Computed values

## ordered Sc0.5Ga0.5N (space group P2/m, no. 10), +2.4% biaxial strain in the (100) plane
DFT-r2SCAN results
calculated electronic band gap: 1.56 eV

## Mg4CdSe5 (space group R3m)
r2SCAN+SOC results
calculated electronic band gap: 2.16 eV

## dehydroxylated pyrophyllite (Al2Si4O11) (space group P-1, no. 2), +1.5% biaxial strain in the (001) plane
TM results
calculated electronic band gap: 4.17 eV

## TiTa2CN2 (space group P-3m1, no. 164)
OFR2 results
calculated electronic band gap: 0.00 eV

## LuScZnIn (space group I4/mmm), -3% biaxial strain in the (110) plane
DFT-HSE06 results
calculated electronic band gap: 0.00 eV

## CsCd2 (space group Imma, no. 74)
r2SCAN+SOC results
calculated electronic band gap: 0.00 eV

## Sn2SiGe3 (space group P3m1)
HSE03 results
calculated electronic band gap: 0.00 eV

## GaB4P4Sb (space group I-4, no. 82)
DFT-HSE06 results
calculated electronic band gap: 1.69 eV

## GaAl4N2P3 (space group I-4m2, no. 119)
DFT-HSE06 results
calculated electronic band gap: 0.58 eV

## RbH2PO3S (space group Cm, no. 8)
DFT-r2SCAN results
calculated electronic band gap: 5.27 eV

## CsLi2SbBr6 (space group R-3, no. 148)
WC results
calculated electronic band gap: 2.87 eV

## Rb2HfCl2I4 (space group C2/m, no. 12), +0.5% uniaxial strain along [100]
DFT-r2SCAN results
calculated electronic band gap: 2.70 eV